Calculated properties

SevenNet-0 (machine-learned potential) run on strontium arsenide Sr₄As [Pm3̄m] finished: ΔEf = -0.6 eV/atom
r2SCAN+D3(BJ) run on Be₂Cl₃I [Cm] finished: ΔEf = -1.5 eV/atom
DFT (PBEsol) run on BiAsO4 [I41/a] finished: ΔEf = -1.4 eV/atom; vs measured: BiAsO4 (phase not stated): formation enthalpy -795.21 kJ/mol (298.15 K)
hybrid DFT (HSE06) run on Ga₂Al₂PSb₃ [R3m] (remark: doubtful: it includes the strain energy of another functional's geometry) finished: ΔEf = -0.3 eV/atom
DFT (r2SCAN) run on TaTi₂W₂Mo intermetallic [Amm2] finished: ΔEf = 0.0 eV/atom
DFT-LDA run on Mg2Si2P3Bi [C2] (remark: doubtful: it includes the strain energy of another functional's geometry) finished: ΔEf = -0.2 eV/atom
hybrid DFT (HSE06) run on GePb₅C₂ [Pmm2] finished: ΔEf = 1.0 eV/atom
DFT-LDA run on Ag₃In₃TeSe₅ [Cm] finished: ΔEf = -0.3 eV/atom